Computed values

Crystal & Space group & Functional & Remark & Zr₂PbSiO₈–Hf₂PbSiO₈ mixing energy (I-4m2 endmembers as reference) [meV per atom] \\
\hline
HfZrPbSiO₈ & I-4m2 & PBE & doubtful: it includes the strain energy of another functional's geometry & -2.711 \\